## InI (Cmcm), holes
r2SCAN+SOC results
thermopower S with 1e+18 carriers/cm³ at 900 K: 591 uV/K
thermopower S with 1e+19 carriers/cm³ at 900 K: 396 uV/K
thermopower S with 1e+20 carriers/cm³ at 900 K: 211 uV/K
thermopower S with 1e+21 carriers/cm³ at 900 K: 76 uV/K

## bismuth tungstate (C2/m, #12), p-type transport
r2SCAN+SOC results
thermopower S with 1e+18 carriers/cm³ at 600 K: 735 uV/K
thermopower S with 1e+19 carriers/cm³ at 600 K: 537 uV/K
thermopower S with 1e+20 carriers/cm³ at 600 K: 339 uV/K
thermopower S with 1e+21 carriers/cm³ at 600 K: 144 uV/K

## Pd2GeO6 (C2/m, #12), negative charge carriers (e⁻)
HSE06+SOC results
thermopower S with 1e+18 carriers/cm³ at 900 K: -700 uV/K
thermopower S with 1e+19 carriers/cm³ at 900 K: -502 uV/K
thermopower S with 1e+20 carriers/cm³ at 900 K: -311 uV/K
thermopower S with 1e+21 carriers/cm³ at 900 K: -160 uV/K

## IrTe6Br3 (R-3c, #167), absolute temperature 300 K
r2SCAN+rVV10 results
median phonon MFP for thermal transport: 13 nm
v_median of heat-carrying phonons: 1.4 km s⁻¹
median phonon scattering time for heat-carrying modes: 7.9 ps

## Ga2SeS2 (Imm2, #44)
r2SCAN meta-GGA results
rms vibrational amplitude of Ga in the a direction at 298 K: 0.099 Å
b-axis RMS displacement of Ga at 298 K: 0.104 Å
rms vibrational amplitude of gallium in the c direction at 298 K: 0.104 Å
rms vibrational amplitude of Se in the a direction at 298 K: 0.137 Å
b-axis RMS displacement of Se at 298 K: 0.104 Å
rms vibrational amplitude of selenium in the c direction at 298 K: 0.098 Å

## Al2TeS4 (I4/m)
r2SCAN meta-GGA results
average longitudinal optical (LO) phonon energy: 34 meV

## CuC8H16S4Br (I4)
r2SCAN+rVV10 results
remark: has imaginary modes; without LO-TO splitting
maximum zone-center phonon frequency (no LO-TO splitting): 3100 cm-1

## gallium tantalate (Pnc2, #30)
r2SCAN meta-GGA results
largest squared electromechanical coupling factor for thickness-shear vibration: 11.5 %
maximum effective transverse piezoelectric coefficient e_31,f: 1.81 C/m2
largest energy harvesting figure of merit e_31,f²/ε: 15.4 GPa